Calculated properties

1. La4Al5Br2 (Cmmm), r2SCAN structure, axes c < a < b: LAK average Fermi velocity 3.41 ×10⁵ m/s
2. hydroxylated α-Al2O3(0001) surface with 15.3 bridging OH groups per nm², O atom (in F4HMoO; bonded to H and Mo; accepting 2 H bonds from O) of the adsorbed product of the step O-MoF5* + H2O → O-MoF4(OH)* + HF (earlier: MoF6 binds at O-H and loses F as HF), areal coverage of 0.73 per square nanometer: r2SCAN on r2SCAN+rVV10 geometries (remark: the product may have lower forms; less sure, as electrons probably drifted into a level that the hole pulls down) final-state Bader charge of O, including the core-hole charge -0.76 e, increase in the adsorbate's Bader electron population with the core hole (an overestimate of the charge transfer) 0.27
3. Sn-doped Σ5 (310)[001] symmetric tilt grain boundary of bcc Mo, 1 solute atom per 0.78 nm²: DFT (PBEsol) (remark: the same calculation in r2SCAN missed its lab check) solute segregation energy to the lowest-energy site from a substitutional site in bulk Mo (negative if bound) -0.65 eV
4. gaseous AlMe3(CO), name: carbonyltrimethylaluminium: ωB97M-V//ωB97X-D3(BJ) (remark: not checked against measurements) VIE 9.50 eV, adiabatic ionisation energy 8.59 eV, adiabatic EA 0.51 eV, anion vertical detachment energy 1.54 eV
5. O3 adsorbed on α-cristobalite SiO2(101) with 4.9 F per nm², coverage 0.61 per nm², intact: HSE06-D3//r2SCAN+rVV10 (remark: not checked against measurements) adsorbate binding energy E_b (more negative = stronger binding) -0.18 eV
6. amorphous InGaZnO4 of low density (5.53 g/cm³), O atom (bonded to 1 In, 1 Ga and 1 Zn; 1.81 Å from the defect) at interstitial H (charge +1; as a hydroxyl; nearest metals In at 2.6 Å, In at 2.6 Å, Ga at 2.8 Å, Zn at 3.1 Å and In at 3.1 Å): DFT (r2SCAN) (remark: not checked against measurements; a learned potential made the glass; includes a lasting rearrangement of the glass; without the cell's charged background, about 0.2 eV higher per unit of positive charge; with the core hole its sign may differ) O 1s XPS binding energy shift (initial-state approximation) referenced to the mean of all O sites in the defect-free film 0.10 eV, initial-state chemical shift of the O 1s XPS binding energy from the same atom's defect-free value 0.28 eV
7. the gas-phase reaction GaMe3(NH3) → GaMe3 + NH3: PBE0-D3(BJ) (remark: this method missed its lab check) bond dissociation enthalpy at 298 K 65.4 kJ/mol, ΔS of reaction at T = 298 K and p = 1 bar 142 J/(mol K)
8. perovskite SrTiO3 with 3 Ba for Sr in 4 formula units, lowest arrangement found, (001) film at -2% biaxial strain, space group P4mm, pseudocubic axes a ≤ b: r2SCAN+rVV10 (remark: not checked against measurements; for one orientation of the dopants) length of lattice vector a 3.899 angstrom, lattice parameter b 3.899 angstrom, lattice constant c 4.095 angstrom, formula unit volume V_fu 62.23 Å3, average inter-octahedral bond angle at the shared anions 173.4 degrees